HfAuAl (P-62m) was studied in r2SCAN+D3(BJ)-ATM, where its formation energy from the elements equals -0.63 eV per atom.

Within r²SCAN, Os$_2$Ba$_6$N$_6$O (R-3) is found to have an electronic density of states near the Fermi level (within about 0.4 eV) of 0.329 states/eV per atom, a spin polarization ratio near the Fermi energy of 64.70 % and a largest local magnetic moment (spin contribution) of 0.459 Bohr magnetons.

Within LDA, the (010) surface plane of Y$_6$P$_5$As (C2/m) (film 17.9 angstroms in thickness) (remark: doubtful: it includes the strain energy of another functional's geometry) is found to have a γ$_{surf}$ of 1.77 J/m^2.

Substitutional Sn on the Ga site in GaRu$_4$Zr$_3$ (R-3m) (substituted fraction x = 1/4) was studied in r²SCAN, where its electronic density of states near the Fermi level (within about 0.4 eV) equals 0.352 states/eV per atom.